DFT results

crystal  case  functional  remark  dTS(O–Si) of the bond formed in the reaction [Å]  dTS(C–N) of the bond formed in the reaction [Å]  Si–N separation at the saddle point for the bond that breaks [Å]  lower limit on the imaginary-mode wavenumber at the TS [cm^-1]
2×1 reconstruction of Si(100) with one NH2 and one H coadsorbed on each dimer and NH2 at the same end of every dimer in a row  reaction Mo(CO)6 → MoC6O6(NH2)* (in which the surface's Si-N bond parts, with what it took from the surface in brackets), 1.18 nm² cell  r²SCAN+rVV10  -  1.92  1.46  2.06  33
α-cristobalite SiO2(101) with 4.9 NH2 per nm²  reaction Mo(CO)6 → MoC6O6(NH2)* (in which the surface's Si-N bond parts, with what it took from the surface in brackets), 1.63 nm² cell  r²SCAN+rVV10  the slab has a lower form; the surface is metastable, as it has a lower form  1.92  1.46  1.98  56